Simulation summary

crystal  system  functional  remark  result
surface reaction CH3C(O)O_ads → CH2C(O)O_ads + H_ads on single-crystal Ir(100)  -  harmonic transition-state theory on r2SCAN+rVV10//rev-vdW-DF2  the same calculation in rev-vdW-DF2 missed its lab check on barriers  log10 of the forward rate constant in s⁻¹ at 200 °C 4.6; log10 of the forward rate constant in s⁻¹ at 300 °C 5.8; log10 of the forward rate constant in s⁻¹ at 400 °C 6.6; log10(k_rev/s⁻¹) at 300 °C, per site at unit coverages 3.6
conversion of surface-bound CH3CH2OH to surface-bound CH3CH2O and one H adatom on Rh(111) with acac preadsorbed at an areal density of 1.9 nm⁻²  1.57 nm² cell, acac: acetylacetonate  harmonic transition-state theory on optB88-vdW//rev-vdW-DF2  the same calculation in rev-vdW-DF2 missed its lab check on clean surfaces' barriers; the barrier may be too high, as the path starts above the reactants' lowest state  log10 of the forward rate constant in s⁻¹ at 200 °C 4.3; log10 of the forward rate constant in s⁻¹ at 300 °C 5.8; log10 of the forward rate constant in s⁻¹ at 400 °C 6.9; log10(k_rev/s⁻¹) at 300 °C, per site at unit coverages 6.3
dissociation of adsorbed O3 into adsorbed O2 and O on Cl-precovered Ru(0001) (5.9 Cl atoms per nm²)  1.02 nm² of surface per periodic cell  harmonic transition-state theory on RPBE//rev-vdW-DF2  an adsorbed state may be short-lived; it may split as it lands; no saddle, as the path falls straight to the products  log10 of the forward rate constant in s⁻¹ at 200 °C 12.5; log10 of the forward rate constant in s⁻¹ at 300 °C 12.5; log10 of the forward rate constant in s⁻¹ at 400 °C 12.5